Computed values

With PBEsol+D3(BJ), we obtain for L12-ordered Au₃Cu (+0.5% biaxial strain in the (001) plane) (remark: doubtful) a D(E) averaged from about 0.2 eV below to about 0.2 eV above EF of 0.236 states/eV per atom.